the reaction Ru(C2H5)Cp(CO)2* + O* → Ru(cyclo[CCHCHCHCH])(C2H5)(CO)2* + OH* on Ru(0001)
functional: harmonic transition-state theory on RPBE//rev-vdW-DF2
remark: a ligand is bound by another atom than usual
log10 of the reverse rate constant in s⁻¹ at 300 °C, per site at unit coverages: -3.4

dissociation of Mo(HF)NF3* into MoNF3* and HF* on Mo/N-terminated β-Mo2N(001)
functional: harmonic transition-state theory on RPBE//rev-vdW-DF2
remark: a lower minimum than the products' lies just after the saddle
log10 of the reverse rate constant in s⁻¹ at 300 °C, per site at unit coverages: 12.0